DFT results

According to DD-PBE0 on HSE06 geometries, V_{Ga} in hexagonal GaN (charge 0, spin 3/2, about C3v symmetry, nucleus: Ga with 4 N at 1.92 to 1.95 Å, 1.92 Å from the atom with the most spin, mean of 3 alike) (remark: the isotropic part lacks core polarization) has an isotropic hf interaction constant a of ⁶⁹Ga of -28.3 MHz and a ⁶⁹Ga anisotropic hyperfine parameter b (A∥ = a + 2b) of 1.01 MHz.